Simulation summary

| Crystal | Space group | Case | Method | Result |
|---|---|---|---|---|
| B2 PdAl | Pm-3m | - | time-dependent r2SCAN | main peak position of the TDDFT energy-loss function 20.8 eV |
| Cd4 Hg1 Te5 | I-4, no. 82 | (210) surface | r2SCAN+rVV10 | ionization potential (IP) 5.4 eV |
| Cu1 In1 Ti1 | Cmcm, no. 63 | - | r2SCAN | formation enthalpy -0.2 eV atom⁻¹ |
| Ge1 Sn1 Te2 | R3m, no. 160 | - | HSE06 | calculated smallest direct gap 0.76 eV |
| Al1 Sb1 Te1 Zn1 | R3m, no. 160 | - | phonons at Γ and the response to a field (r2SCAN) | zero-frequency dielectric constant ε(0) given to AMSET 11.2; effective phonon energy for polar optical scattering 28 meV |
| Ga2 S1 Si1 | I-42d, no. 122 | - | r2SCANh | formation enthalpy -0.4 eV atom⁻¹ |
| Li2MgGeS4 | I-4 | - | HSE06 | HSE06 BTE lattice thermal conductivity κL in the best-conducting direction at 300 K 12.34 W/mK |
| Ge1 Mg2 N4 Sn1 | Pmn2₁, no. 31 | - | strained cells' levels (r2SCAN, without spin-orbit coupling) | deformation potential constant E1 for electrons 3.6 eV |
| Cr1 O5 P1 | Pnma, no. 62 | (101) surface | r2SCAN+rVV10 | ionization potential (IP) 7.3 eV |
| MoB | I41/amd | (114) surface | r2SCAN | work function 4.5 eV |
| L21 Cu₂TiIn | - | - | r2SCAN | volumetric mass density 8.08 g/cc; energy above the lowest-energy combination of other phases 3 meV/atom; cohesive energy Ec 3.88 eV atom⁻¹; DOS at the Fermi level 0.45 per eV per atom |
| Ag1 C1 N1 | R3m, no. 160 | - | HSE06+D3 | mean atomic volume 18 Å³ per atom |
| Ca1 Mg14 O16 V1 | P4/mmm, no. 123 | - | r2SCAN+U | calculated band-gap energy 2.4 eV |
| Cu1 In1 S4 Si1 | I-4, no. 82 | - | phonons at Γ and the response to a field (r2SCAN+rVV10) | zero-frequency dielectric constant ε(0) given to AMSET 9.0; effective phonon energy for polar optical scattering 30 meV |
| Na1 P2 Sn2 | R-3m, no. 166 | - | r2SCAN+rVV10 | net magnetic moment μ 0.0 μB/atom |
| Sc2TiO5 | Cmcm | - | G0W0@r2SCAN | n-type Fermi surface complexity factor Nv*K* from G0W0 3.1; electron effective mass m* from single-shot GW along the axis of smallest mass 2.00 mₑ; largest principal electron effective mass (G₀W₀) 19.72 mₑ; assured n-type complexity factor calculated with G0W0 2.7; assured electron DOS mass mde from one-shot GW 7.22 mₑ |